Computed values

1. HgZnSeTe [R3m], neutral Cu(i), 28-atom supercell, referenced to the pure elements: DFT (LDA) (remark: doubtful) defect formation energy 1.14 eV
2. WMoAl10 [P312], neutral Al vacancy (site 3 of 5), 36-atom cell, from the pure elements: PET-OMAD-S (machine-learned potential) defect formation energy 1.57 eV
3. stishovite (SiO2) [P42/mnm], neutral Si vacancy, 24-atom cell, Si-rich: DFT-PBEsol defect formation energy 14.28 eV
4. GeSi4C4Sn [P3m1], neutral V(Si) (site 3 of 4), 30-atom supercell, referenced to the pure elements: DFT-PBE defect formation energy 5.60 eV
5. Ta2F [Fmmm], neutral V(F), 36-site supercell, μ_Ta at the Ta-rich limit: r²SCAN+rVV10 (remark: doubtful: it includes the strain energy of another functional's geometry) defect formation energy 2.71 eV
6. Ga5AlSb6 [P2], neutral Sb(Ga) (site 1 of 3), 24-atom supercell, referenced to the pure elements: DFT-r2SCAN (remark: doubtful) defect formation energy 2.07 eV
7. tetragonal ZrAl3, neutral Al(Zr), 40-site supercell, μ_Al at the Al-rich limit: r²SCAN+D3(BJ)-ATM defect formation energy 1.02 eV
8. Ga2SiO5 [Pnma], neutral V(O) (site 2 of 4), 32-atom supercell, referenced to the pure elements: PBE+D3 (remark: doubtful: it includes the strain energy of another functional's geometry) defect formation energy 4.27 eV
9. MgZnSe2 [R3m], neutral V(Se) (next to 3 Mg and 1 Zn), 28-atom supercell, referenced to the pure elements: SevenNet-l3i5 (machine-learned potential) defect formation energy 3.88 eV
10. Si4C3Ge [Amm2], neutral Cu(i), 32-atom supercell, referenced to the pure elements: DFT-PBEsol defect formation energy 2.40 eV
11. TaMoSe4 [P-6m2], neutral Mo(Ta), -0.75% biaxial (0001) strain, 24-atom supercell, elemental reference states: PET-OMat-S (machine-learned potential) (remark: doubtful: it includes the strain energy of another functional's geometry) defect formation energy 0.31 eV
12. MoReS2Te2 [Imm2], neutral Te(i), 24-atom supercell, referenced to the pure elements: MACE-MPA-0 (machine-learned potential) defect formation energy 3.27 eV
13. wurtzite MgTe, neutral O(i), 36-site supercell, μ_Mg at the Mg-rich limit: MACE-MPA-0 (machine-learned potential) defect formation energy -1.40 eV
14. chalcopyrite AgInSe2 [I-42d], neutral Ag-on-Se antisite, 32-atom cell, from the pure elements: DFT-r2SCAN (remark: doubtful) defect formation energy 2.62 eV
15. Ti9WGe6 [Amm2], neutral V(Ge) (site 4 of 4), 32-atom supercell, referenced to the pure elements: DFT-r2SCAN (remark: doubtful: it includes the strain energy of another functional's geometry) defect formation energy 3.79 eV
16. zinc-blende TiC [F-43m], neutral C vacancy, 32-atom cell, Ti-rich: DFT (LDA) defect formation energy 0.38 eV
17. Al6P5N [P31m], neutral V(P) (site 1 of 2), 36-atom supercell, referenced to the pure elements: DFT-PBEsol (remark: doubtful) defect formation energy 3.44 eV
18. AuCuSn2 [R3], neutral V(Cu) (site 2 of 3), 24-atom supercell, referenced to the pure elements: revPBE (remark: doubtful: it includes the strain energy of another functional's geometry) defect formation energy 0.21 eV
19. Be2GeSiAs4 [I-4], neutral V(Si), 40-atom supercell, referenced to the pure elements: SCAN (remark: doubtful: it includes the strain energy of another functional's geometry) defect formation energy 4.06 eV
20. ScInSi2O7 [C2], neutral V(O) (site 3 of 4), 33-atom supercell, referenced to the pure elements: r²SCAN+rVV10 (remark: doubtful: it includes the strain energy of another functional's geometry) defect formation energy 5.78 eV
21. WSeTe, neutral V(Se) in a sheet, 36-atom supercell, referenced to the pure elements: SevenNet-l3i5 (machine-learned potential) defect formation energy 2.42 eV
22. Ga6P3As2Sb [P3m1], neutral V(Ga) (next to 4 P), 36-atom supercell, referenced to the pure elements: DFT-PBE defect formation energy 3.62 eV
23. montroydite (HgO) [Pnma], neutral O vacancy, 32-atom cell, Hg-rich: DFT (LDA) (remark: doubtful: it includes the strain energy of another functional's geometry) defect formation energy 1.30 eV
24. BN [P-6m2], neutral N(i), 36-site supercell, μ_N at the N-rich limit: DFT (LDA) (remark: doubtful: it includes the strain energy of another functional's geometry) defect formation energy 4.62 eV